First-principles data

Zn diffusion along the coincidence interface of Cu(111) with C-terminated 3C-SiC(-1-1-1), surface cell ratio 13:9, misorientation 13.9°, ε1 = -1.4% and ε2 = -1.4% in SiC
functional: r2SCAN
remark: this method missed its lab check; an idealized interface
energy difference between substitutional Zn and the most stable state of Zn there: 0.00 eV
energy of substitutional Zn paired with an Cu-site vacancy, relative to the lowest-energy Zn state there: 0.37 eV

Zn diffusion along the coincident-site Rh(111)/Al2O3(0001) heterointerface (Al-terminated α-Al2O3), surface cell ratio 3:1, misorientation 30°, ε1 = -2.2% and ε2 = -2.2% in Al2O3
functional: r2SCAN
remark: this method missed its lab check; an idealized interface; the cell's two interfaces act on each other across the thin layer
energy difference between substitutional Zn and the most stable state of Zn there: 0.00 eV
energy of substitutional Zn paired with an Rh-site vacancy, relative to the lowest-energy Zn state there: 0.51 eV

Zn diffusion along the Σ9 (221)[1-10] symmetric tilt grain boundary in fcc Rh
functional: r2SCAN
remark: this method missed its lab check
energy difference between substitutional Zn and the most stable state of Zn there: 0.00 eV
energy of substitutional Zn paired with an Rh-site vacancy, relative to the lowest-energy Zn state there: 1.07 eV
relative stability of the Zn interstitial/interstitialcy (energy above the lowest-energy Zn state there): 1.12 eV